Computed values

- TiMo2SiC4 (space group P3m1), (11-20) surface, 5.0 Å film: DFT (PBEsol) vacuum work function 4.24 eV
- CaMnFeSi₂ (space group I4̄m2), (100) face, 7.7 Å thick film: v2-sregTM vacuum work function 3.91 eV
- BaCa (space group P4/nmm), (101) face, 8.3 Å thick film: r²SCAN+SOC vacuum work function 2.56 eV
- MoCo₅ (space group P6̄2m), (101̄0) face, 15.1 Å thick film: DFT (PBEsol) vacuum work function 4.61 eV
- Zr₃N (space group R3̄c), (101̄0) face, 8.1 Å thick film: HSE06 hybrid DFT vacuum work function 3.02 eV
- Mg2Sc2Ir4B (space group I4/mmm), (101) surface, 18.7 Å film: GAM vacuum work function 3.90 eV
- TiMoSi (space group Pnma), (001) face, 8.0 Å thick film: DFT (PBEsol) vacuum work function 4.56 eV
- Mg4In5Ga (space group P-1), (100) surface, 10.2 Å film: r2SCAN meta-GGA vacuum work function 3.82 eV
- Hf₃VS₂Se₆ (space group Cm), two-dimensional (2D) nanosheet, 2 layers thick: r²SCAN+D3(BJ) vacuum work function 5.91 eV
- ytterbium trialuminide (space group Pm3̄m), (311) face, 7.6 Å thick film: DFT-LDA vacuum work function 3.69 eV
- Sr₂MgAu, (110)-cut slab, thickness: approx. 8 Å, indexing: ordered cell: DFT (PBEsol) vacuum work function 2.66 eV
- Hf3TaSe4Te4 (space group Cm), sheet, 1 layer: DFT-LDA vacuum work function 5.04 eV